{"formula": "HfSeTe", "case": "arsenic-on-tellurium substitution in a sheet, x_As = 8.33%", "xc": "GGA-PBEsol", "thickness excluding van der Waals radii [Å]": 3.396, "average distance from the dopant site to its 3 nearest neighbors [Å]": 2.621, "per-atom area change ΔA/A0 [%]": -0.383}
{"formula": "SiO2", "case": "(001) film, about 9 Å thick, with S for the outermost O", "xc": "GGA-PBE", "remark": "doubtful", "thickness excluding van der Waals radii [Å]": 9.563}
{"formula": "antimony selenide (Sb₂Se₃)", "case": "germanium-on-antimony substitution (6-fold site) in a sheet, x_Ge = 4.17%", "xc": "GGA-PBE", "thickness excluding van der Waals radii [Å]": 6.304, "average distance from the dopant site to its 6 nearest neighbors [Å]": 2.749, "per-atom area change ΔA/A0 [%]": -6.167}
{"formula": "hafnium nitride iodide (HfNI)", "case": "neutral missing hafnium atom in a sheet, 24-atom simulation cell, biaxially strained in-plane by -2%", "xc": "GGA-PBEsol", "thickness excluding van der Waals radii [Å]": 7.261, "average outward relaxation of the first-neighbor shell around the defect [Å]": 0.159, "maximum atomic displacement in the host lattice [Å]": 0.190}
{"formula": "WNbS₄", "case": "phosphorus-on-sulfur substitution (next to 1 Nb and 2 W) in a sheet, x_P = 6.25%", "xc": "GGA-PBEsol", "thickness excluding van der Waals radii [Å]": 3.145, "average distance from the dopant site to its 3 nearest neighbors [Å]": 2.424, "per-atom area change ΔA/A0 [%]": 0.094}
{"formula": "ordered GaSe₀.₅S₀.₅", "case": "neutral missing gallium atom (next to 1 Ga and 3 S) in a sheet, 36-atom supercell", "xc": "GGA-PBEsol", "thickness excluding van der Waals radii [Å]": 4.845, "average outward relaxation of the first-neighbor shell around the defect [Å]": -0.617, "maximum atomic displacement in the host lattice [Å]": 1.356}
{"formula": "Sb2Te3", "case": "Si substituting for Sb in a sheet, 5.56% Si", "xc": "GGA-PBE", "thickness excluding van der Waals radii [Å]": 7.444, "average distance from the dopant site to its 6 nearest neighbors [Å]": 2.895, "per-atom area change ΔA/A0 [%]": -1.131}
{"formula": "tin diselenide (SnSe₂)", "case": "bromine-on-selenium substitution in a sheet, x_Br = 4.17%", "xc": "GGA-PBE", "thickness excluding van der Waals radii [Å]": 3.380, "average distance from the dopant site to its 3 nearest neighbors [Å]": 2.982, "per-atom area change ΔA/A0 [%]": 0.535}